DFT results

With r2SCAN+rVV10, we obtain for amorphous Ta44Zr33Al23 oxide (remark: a learned potential made the glass) an ε<sub>∞</sub> of 4.16 and a static dielectric constant ε<sub>0</sub> of 18.5.
With r2SCAN+rVV10, we obtain for a-Si<sub>21.5</sub>Y<sub>11.6</sub>B<sub>8.3</sub>O<sub>30.5</sub>N<sub>28.2</sub> (remark: a learned potential made the glass) an ε<sub>∞</sub> of 3.52 and a static dielectric constant ε<sub>0</sub> of 10.4.
Calculations on amorphous Ge38Se54S8 with r2SCAN+rVV10 (remark: a learned potential made the glass) yield an ε<sub>∞</sub> of 7.24 and a static dielectric constant ε<sub>0</sub> of 11.7.
With r2SCAN+rVV10, we obtain for amorphous Si78Al22 oxynitride with 60% N (remark: a learned potential made the glass) an ε<sub>∞</sub> of 3.44 and a static dielectric constant ε<sub>0</sub> of 7.61.
With r2SCAN+rVV10, we obtain for amorphous germanium-arsenic-selenium-sulfur (21 at.% Ge, 22 at.% As, 51 at.% Se and 6 at.% S) (remark: a learned potential made the glass) an ε<sub>∞</sub> of 7.62 and a static dielectric constant ε<sub>0</sub> of 11.7.
Calculations on a-Si<sub>21.5</sub>B<sub>11.7</sub>Al<sub>3.3</sub>O<sub>59.7</sub>N<sub>3.8</sub> with r2SCAN+rVV10 (remark: a learned potential made the glass) yield an ε<sub>∞</sub> of 2.24 and a static dielectric constant ε<sub>0</sub> of 4.04.
Calculations on a-Zr-Nb-O (cation ratio Zr:Nb = 60:40) with r2SCAN+rVV10 (remark: a learned potential made the glass) yield an ε<sub>∞</sub> of 4.86 and a static dielectric constant ε<sub>0</sub> of 25.7.
Calculations on amorphous In85Mg15 oxide with r2SCAN+rVV10 (remark: a learned potential made the glass) yield an ε<sub>∞</sub> of 4.33 and a static dielectric constant ε<sub>0</sub> of 14.6.
Calculations on a-Hf<sub>19.9</sub>Zr<sub>16.9</sub>O<sub>42.3</sub>N<sub>20.9</sub> with r2SCAN+rVV10 (remark: a learned potential made the glass) yield an ε<sub>∞</sub> of 5.63 and a static dielectric constant ε<sub>0</sub> of 26.9.
With r2SCAN+rVV10, we obtain for amorphous Si80Zn12P8 oxide (remark: a learned potential made the glass; the cells have voids) an ε<sub>∞</sub> of 2.20 and a static dielectric constant ε<sub>0</sub> of 4.39.
Calculations on amorphous Si53Mg47 oxynitride with 43% N with r2SCAN+rVV10 (remark: a learned potential made the glass) yield an ε<sub>∞</sub> of 3.18 and a static dielectric constant ε<sub>0</sub> of 8.98.
With r2SCAN+rVV10, we obtain for a-Si-P-Al-O (cation ratio Si:P:Al = 67:23:10) (remark: a learned potential made the glass; the cells have voids) an ε<sub>∞</sub> of 2.20 and a static dielectric constant ε<sub>0</sub> of 4.14.
With r2SCAN+rVV10, we obtain for amorphous Ge42Se58 (remark: a learned potential made the glass) an ε<sub>∞</sub> of 8.51 and a static dielectric constant ε<sub>0</sub> of 16.4.
Calculations on amorphous germanium-arsenic-tellurium (15 at.% Ge, 16 at.% As and 69 at.% Te) with r2SCAN+rVV10 (remark: a learned potential made the glass) yield an ε<sub>∞</sub> of 16.0 and a static dielectric constant ε<sub>0</sub> of 25.1.
Calculations on a-Si-Sr-La-O (cation ratio Si:Sr:La = 71:19:10) with r2SCAN+rVV10 (remark: a learned potential made the glass) yield an ε<sub>∞</sub> of 2.57 and a static dielectric constant ε<sub>0</sub> of 7.80.
Calculations on amorphous Hf93Al7 oxynitride with 50% N with r2SCAN+rVV10 (remark: a learned potential made the glass) yield an ε<sub>∞</sub> of 5.98 and a static dielectric constant ε<sub>0</sub> of 25.8.